r²SCAN+rVV10 run on Lu₃H₂O₃F (P4₂mc) finished: E_f = -3.0 eV/atom